Compound & Symmetry & Theory & Result \\
\hline
Co$_5$IrGa$_6$ & Cmmm & r2SCAN & 3d-projected electron count per Co site in the occupied bands 8.0; occupied Co 3d band center relative to the Fermi level -1.78 eV; 5d-projected electron count per Ir site in the occupied bands 8.1; occupied Ir 5d band center relative to the Fermi level -3.39 eV; 4s-projected electron count per Ga site in the occupied bands 1.0; occupied Ga 4s band center relative to the Fermi level -7.91 eV \\
MgNiCu & Imma & r2SCAN & 3d-projected electron count per Ni site in the occupied bands 9.0; occupied Ni 3d band center relative to the Fermi level -1.54 eV; 3d-projected electron count per Cu site in the occupied bands 9.8; occupied Cu 3d band center relative to the Fermi level -3.23 eV \\
Mg$_2$Rh$_3$Ga$_5$ & C2/c & r2SCAN & 4d-projected electron count per Rh site in the occupied bands 8.5; occupied Rh 4d band center relative to the Fermi level -2.82 eV; 4s-projected electron count per Ga site in the occupied bands 1.1; occupied Ga 4s band center relative to the Fermi level -6.98 eV; 4p-projected electron count per Ga site in the occupied bands 2.3; occupied Ga 4p band center relative to the Fermi level -3.88 eV \\
C4H10N4O6 & P21/c & r²SCAN+rVV10 & 2p-projected electron count per C site in the occupied bands 1.6; centroid of the occupied C 2p PDOS (E$_{VBM}$ = 0) -5.88 eV; 1s-projected electron count per H site in the occupied bands 0.5; centroid of the occupied H 1s PDOS (E$_{VBM}$ = 0) -7.45 eV; 2p-projected electron count per O site in the occupied bands 4.6; centroid of the occupied O 2p PDOS (E$_{VBM}$ = 0) -3.44 eV \\
Sr$_6$Bi$_2$ON & Fm$\bar{3}$m & r²SCAN+rVV10 & 2p-projected electron count per N site in the occupied bands 4.9; occupied N 2p band center relative to the Fermi level -2.92 eV \\
La$_2$Mg$_4$NiIr & Amm2 & r2SCAN & 5d-projected electron count per La site in the occupied bands 2.7; occupied La 5d band center relative to the Fermi level -1.94 eV; 4f-projected electron count per La site in the occupied bands 0.2; occupied La 4f band center relative to the Fermi level -1.35 eV; 3d-projected electron count per Ni site in the occupied bands 9.0; occupied Ni 3d band center relative to the Fermi level -1.57 eV \\
Y$_3$FeIn$_2$Al$_3$ & P$\bar{6}$2m & r2SCAN & 5p-projected electron count per In site in the occupied bands 2.4; occupied In 5p band center relative to the Fermi level -2.23 eV; 3p-projected electron count per Al site in the occupied bands 2.3; occupied Al 3p band center relative to the Fermi level -2.91 eV \\
CaSi & P212121 & r2SCAN & 3p-projected electron count per Si site in the occupied bands 3.6; centroid of the occupied Si 3p PDOS (E$_{VBM}$ = 0) -2.35 eV \\
Ti$_4$AgIn & Cmmm & r2SCAN & 3d-projected electron count per Ti site in the occupied bands 2.9; occupied Ti 3d band center relative to the Fermi level -1.31 eV; 4d-projected electron count per Ag site in the occupied bands 9.7; occupied Ag 4d band center relative to the Fermi level -5.32 eV; 5s-projected electron count per In site in the occupied bands 1.3; occupied In 5s band center relative to the Fermi level -6.09 eV \\
Tl2Mg2USe6 & No. 12 & r²SCAN+rVV10 & 4p-projected electron count per Se site in the occupied bands 4.6; centroid of the occupied Se 4p PDOS (E$_{VBM}$ = 0) -1.73 eV \\
La2VN3 & Immm & r2SCAN & 2p-projected electron count per N site in the occupied bands 4.0; occupied N 2p band center relative to the Fermi level -2.88 eV \\
MgTi$_2$Ir$_2$CuAl$_2$ & P$\bar{4}$m2 & r2SCAN & 3p-projected electron count per Al site in the occupied bands 2.8; occupied Al 3p band center relative to the Fermi level -3.41 eV \\